MnIr<sub>2</sub>Zn (R-3m) | SOGGA11 | density of states within about 0.4 eV of the Fermi level 0.638 states/eV per atom | largest spin moment on one atom 3.050 μB
AgHg<sub>2</sub>GaTe<sub>4</sub> (I-42m) | PBEsol+D3(BJ) | volume 31.5 Å³ per atom
FeCu<sub>2</sub>Zn (P4/mmm) | HSE12s (remark: doubtful: the run may have ended in a false, metastable or unconverged electronic or spin state) | density of states within about 0.4 eV of the Fermi level 0.286 states/eV per atom | largest spin moment on one atom 3.583 μB
Pd<sub>5</sub>TlSb (P4/mmm) | PET-OMAD-S (machine-learned potential) | energy of formation -0.34 eV per atom
Ti<sub>2</sub>TaSn (P4<sub>2</sub>/mmc), +2% (001) biaxial strain | PBEsol+DMFT | largest lasting moment of a d shell in the paramagnet 0.376 μB | largest instantaneous moment of a d shell 1.685 μB | mass enhancement of the quasiparticles 1.280
Pb<sub>4</sub>GeSe<sub>3</sub>Te<sub>2</sub> (R-3m), keeping the Pb<sub>4</sub>SnSe<sub>3</sub>Te<sub>2</sub> lattice | DFT (PBEsol) (remark: doubtful: the gap is so narrow that the bands may be inverted) | mean electron mass 0.11 electron masses
Ge2SSe3, sheet | PET-OMAD-S (machine-learned potential) | energy of formation -0.18 eV per atom
Pd3Au (Cmmm) | r2SCAN meta-GGA | volume 15.6 Å³ per atom
EuI<sub>3</sub>O<sub>9</sub> (P2<sub>1</sub>/c) | DFT (PBEsol) | bulk modulus 44 GPa
Mg2SnS4 (I-42m) | r2SCAN meta-GGA | volume 25.3 Å³ per atom
VNbMoMn (P4<sub>2</sub>/mmc) | r2SCAN meta-GGA (remark: doubtful: a missing or small moment may come from starting with too little spin, or none) | energy of formation 0.01 eV per atom
Zr<sub>3</sub>Pd<sub>5</sub> (P4/mmm), uniaxial strain ε = +1.5% along [110] | r2SCAN meta-GGA | density of states within about 0.2 eV of the Fermi level 0.497 states/eV per atom | energy relative to the unstrained cell 2.480 meV/atom | uniaxial stress, positive in tension 3.050 GPa
Nb<sub>9</sub>AsO<sub>25</sub> (P4/n), uniaxial strain ε = +1.5% along [110] | HSE06 hybrid DFT | calculated smallest direct gap 3.877 eV | hole mass (harmonic mean over directions) 3.292 m_e | energy relative to the unstrained cell 2.018 meV/atom | uniaxial stress, positive in tension 3.180 GPa
double perovskite NaLa<sub>2</sub>TaO<sub>6</sub>, strained +3% in shear between [010] and [001] | r2SCAN meta-GGA (remark: doubtful) | mean electron mass 2.49 electron masses
Mg<sub>6</sub>TiO<sub>8</sub> (Fm-3m) | SevenNet-0 (machine-learned potential) | volume 10.4 Å³ per atom
C11b NbSi2 (I4/mmm), +6.75% shear strain between [100] and [001] | HSE03 | calculated band gap 0.00 eV [experiment: unstrained NbSi2 (P6222): band gap 0 eV (a metal, no gap)]
V<sub>3</sub>GeSi<sub>5</sub> (I4mm) | SevenNet-l3i5 (machine-learned potential) | volume 13.2 Å³ per atom
C<sub>8</sub>H<sub>26</sub>Al<sub>2</sub>N<sub>4</sub> (P-1) | r2SCAN+rVV10 | calculated smallest direct gap 4.151 eV
MgZn<sub>3</sub>W<sub>4</sub>Se<sub>16</sub> (C2) | TASK | calculated band gap 0.24 eV
UCo<sub>2</sub>Ni<sub>2</sub>In (C222<sub>1</sub>) | HSE06 hybrid DFT | calculated band gap 0.00 eV
MgSnS3 (C2/c) | SCAN (remark: doubtful: it includes the strain energy of another functional's geometry) | energy of formation -0.88 eV per atom
BaCo6As2 (P4/mmm), +1.6% biaxial strain in the (001) plane | SevenNet-0 (machine-learned potential) | energy relative to the unstrained cell 2.611 meV/atom | mean in-plane stress, positive in tension 1.610 GPa
Sn<sub>3</sub>Ge<sub>12</sub>Si (R3m) | PET-MAD-S 1.6 (machine-learned potential) | volume 25.1 Å³ per atom
Mo<sub>3</sub>W<sub>5</sub> (Im-3m) | HSE03+SOC | calculated band gap 0.00 eV